Task: estimate the N12 result for MgZn2Hg2S3Se2 (C2) (remark: doubtful: it includes the strain energy of another functional's geometry).
Answer: E_mix (ref. MgZn4S3Se2 and MgHg4S3Se2, both I-4m2) 4.067 meV per atom